Compound; System; Theory; Remark; Ionization potential [eV]
GeSb2Te4 (GST124); 2D form; DFT (PBEsol); doubtful; 4.6